Calculated properties

| formula | space group | case | functional | remark | result | observed |
|---|---|---|---|---|---|---|
| Sn<sub>2</sub>SSe | Pmc2<sub>1</sub> | 2D form, number of layers: 3 | rev-vdW-DF2 | doubtful | ionization potential 4.63 eV | - |
| CdO | Fm-3m | neutral interstitial H atom (H<sub>i</sub>), 32-site supercell, μ_Cd at the Cd-rich limit | DFT-LDA | doubtful | defect formation energy 0.03 eV | - |
| Sc<sub>4</sub>O<sub>3</sub>S<sub>3</sub> | R32 | neutral interstitial Sc (Sc<sub>i</sub>), 30-atom cell, μ<sub>i</sub> = μ<sub>i</sub>(pure element) | DFT (PBEsol) | doubtful: the cell isn't fully relaxed | defect formation energy -0.67 eV | - |
| Cs3Rb3Cl3I2Br | Cmm2 | - | r2SCAN meta-GGA | doubtful: it includes the strain energy of another functional's geometry | energy of formation -2.06 eV per atom | - |
| HfZrGe<sub>2</sub>O<sub>8</sub> | I-4 | - | MACE-MPA-0 (machine-learned potential) | - | volume 10.7 Å³ per atom | - |
| Zr2CO | R-3m | (10-10) surface, 5.7 Å film | DFT-LDA | - | density of states within about 0.2 eV of the Fermi level 0.602 states/eV per atom | - |
| lime (CaO) | - | (001) face, 11.9 Å slab | DFT (PBEsol) | - | ionization potential 4.11 eV | - |
| zinc-blende GaAs | F-43m | (110) surface, 6.0 Å film | r2SCAN meta-GGA | - | electron affinity 4.77 eV | electron affinity = 4.07 eV (single crystal, (110) face, photoelectric threshold minus gap) |